Computed values

At the r²SCAN+rVV10 level, Bi12NbO20 (I23) shows a density ρ of 9.07 g/cm3, a formation energy with respect to competing phases of 33 meV atom⁻¹, an E_coh per atom of 4.34 eV/atom and a Fermi-level density of states of 0.14 per eV per atom.

According to r2SCAN, SrLaGaO4 (I4mm) has a density ρ of 6.42 g/cm3 and an E_coh per atom of 5.84 eV/atom. In the lab, SrLaGaO4 (K2NiF4 type, I4/mmm) shows a density of 6.388 g/cm³.

At the r²SCAN+rVV10 level, CeThO4 (P-3m1) shows a density ρ of 8.70 g/cm3 and an E_coh per atom of 7.64 eV/atom.

According to PBEsol, ZrSiO4 (Ia-3d) has a density ρ of 4.75 g/cm3 and a formation energy with respect to competing phases of 252 meV atom⁻¹. In the lab, ZrSiO4 (zircon, I41/amd) shows a density of 4.7 g/cm³ (298 K).

According to r²SCAN+rVV10, Zr2O3Te (P4/nmm) has a density ρ of 6.46 g/cm3, a formation energy with respect to competing phases of 35 meV atom⁻¹ and an E_coh per atom of 6.92 eV/atom.

At the r2SCAN level, Ni3Ga3Ge2 (R-3m) shows a density ρ of 7.78 g/cm3, a formation energy with respect to competing phases of 26 meV atom⁻¹, an E_coh per atom of 4.09 eV/atom and a Fermi-level density of states of 0.29 per eV per atom.

According to r²SCAN+rVV10, CsRh4Pd4Zn2As4 (P4/mmm) has a density ρ of 8.66 g/cm3, a formation energy with respect to competing phases of 49 meV atom⁻¹, an E_coh per atom of 4.38 eV/atom and a Fermi-level density of states of 0.40 per eV per atom.

At the r²SCAN+rVV10 level, K2H2C(OH)2 (P-1) shows a density ρ of 1.76 g/cm3, a formation energy with respect to competing phases of 68 meV atom⁻¹ and an E_coh per atom of 3.72 eV/atom.

According to r2SCAN, PbYIn9Hf(BO3)12 (P3) has a density ρ of 5.58 g/cm3 and an E_coh per atom of 5.96 eV/atom.

At the r²SCAN+rVV10 level, TlIn7Te8Se4 (P1) shows a density ρ of 5.73 g/cm3, a formation energy with respect to competing phases of 50 meV atom⁻¹ and an E_coh per atom of 3.03 eV/atom.

According to r2SCAN, Bi2ZnS4 (Fd-3m) has a density ρ of 5.80 g/cm3, a formation energy with respect to competing phases of 83 meV atom⁻¹ and an E_coh per atom of 3.05 eV/atom.

At the r²SCAN+rVV10 level, KZr6C4Te4 (P2/m) shows a density ρ of 6.05 g/cm3, a formation energy with respect to competing phases of 90 meV atom⁻¹, an E_coh per atom of 6.17 eV/atom and a Fermi-level density of states of 0.38 per eV per atom.

At the r2SCAN level, Ba23HgSb8(BO3)8 (P3m1) shows a density ρ of 5.01 g/cm3, a formation energy with respect to competing phases of 13 meV atom⁻¹ and an E_coh per atom of 5.39 eV/atom.

At the r2SCAN level, TaNbC (Pnma) shows a density ρ of 11.37 g/cm3, a formation energy with respect to competing phases of -10 meV atom⁻¹, an E_coh per atom of 7.99 eV/atom and a Fermi-level density of states of 0.19 per eV per atom.

At the PBEsol level, Pt4Ge2SiB (P21) shows a density ρ of 13.48 g/cm3, a formation energy with respect to competing phases of 87 meV atom⁻¹ and a Fermi-level density of states of 0.22 per eV per atom.

According to r²SCAN+U, GaIrV2O8 (Cm) has a density ρ of 6.72 g/cm3 and a formation energy with respect to competing phases of 72 meV atom⁻¹.

According to r2SCAN, CoNi2PtSi8 (P4/mmm) has a density ρ of 6.10 g/cm3, a formation energy with respect to competing phases of 28 meV atom⁻¹, an E_coh per atom of 5.14 eV/atom and a Fermi-level density of states of 0.15 per eV per atom.

According to r2SCAN, Sc3Hf2Si3 (P63/mcm) has a density ρ of 6.24 g/cm3, a formation energy with respect to competing phases of 53 meV atom⁻¹, an E_coh per atom of 5.63 eV/atom and a Fermi-level density of states of 0.77 per eV per atom.

At the PBEsol level, LiZr3Ni2N (Fd-3m) shows a density ρ of 6.83 g/cm3, a formation energy with respect to competing phases of 116 meV atom⁻¹ and a Fermi-level density of states of 0.53 per eV per atom.

At the r2SCAN level, Li2MgF4 (P4122) shows a density ρ of 2.71 g/cm3, a formation energy with respect to competing phases of 17 meV atom⁻¹ and an E_coh per atom of 4.64 eV/atom.

According to rev-vdW-DF2, Zr2TeI2 (Cm) has a density ρ of 6.49 g/cm3, a formation energy with respect to competing phases of 18 meV atom⁻¹ and a Fermi-level density of states of 0.33 per eV per atom.

According to r2SCAN, GaTi2CO2 (R-3m) has a density ρ of 5.08 g/cm3, a formation energy with respect to competing phases of 112 meV atom⁻¹, an E_coh per atom of 6.15 eV/atom and a Fermi-level density of states of 0.26 per eV per atom.

According to r2SCAN, BaC6 (P63/mmc) has a density ρ of 4.07 g/cm3, a formation energy with respect to competing phases of -27 meV atom⁻¹, an E_coh per atom of 6.96 eV/atom and a Fermi-level density of states of 0.21 per eV per atom.

According to r²SCAN+rVV10, PdTe2 (P-3m1) (NSP calculation) has a density ρ of 8.16 g/cm3, an E_coh per atom of 3.47 eV/atom and a Fermi-level density of states of 0.474 per eV per atom. In the lab, PdTe2 (Cd(OH)2 (C6) type, P-3m1) shows a density of 8.3 g/cm³ (single crystal, X-ray density).

According to r²SCAN+rVV10, CuSc2InS4 (Pmma) has a density ρ of 4.11 g/cm3 and an E_coh per atom of 4.95 eV/atom.

At the r2SCAN level, Y2RuCu (Fm-3m) shows a density ρ of 7.09 g/cm3, a formation energy with respect to competing phases of 10 meV atom⁻¹, an E_coh per atom of 4.91 eV/atom and a Fermi-level density of states of 0.54 per eV per atom.

At the r2SCAN level, BaZnSi (P4/nmm) shows a density ρ of 4.97 g/cm3, an E_coh per atom of 3.14 eV/atom and a Fermi-level density of states of 0.116 per eV per atom.

According to r2SCAN, Zr2Co3Si (R-3m) has a density ρ of 7.87 g/cm3, a formation energy with respect to competing phases of 63 meV atom⁻¹, an E_coh per atom of 5.51 eV/atom and a Fermi-level density of states of 0.62 per eV per atom.

At the r2SCAN level, ordered RhIn0.5Ga0.5 (P4/mmm) shows a density ρ of 10.81 g/cm3, a formation energy with respect to competing phases of 9 meV atom⁻¹, an E_coh per atom of 4.65 eV/atom and a Fermi-level density of states of 0.30 per eV per atom.

At the r2SCAN level, InTaSe2 (P-6m2) shows a density ρ of 7.89 g/cm3, a formation energy with respect to competing phases of -13 meV atom⁻¹, an E_coh per atom of 4.60 eV/atom and a Fermi-level density of states of 0.39 per eV per atom.

At the r2SCAN level, Hf3Os2Sb2 (I4/mmm) shows a density ρ of 12.72 g/cm3, an E_coh per atom of 6.31 eV/atom and a Fermi-level density of states of 0.306 per eV per atom.

According to r2SCAN, Ti6Pt7Ge7 (R3) has a density ρ of 9.87 g/cm3, a formation energy with respect to competing phases of 123 meV atom⁻¹, an E_coh per atom of 5.55 eV/atom and a Fermi-level density of states of 0.31 per eV per atom.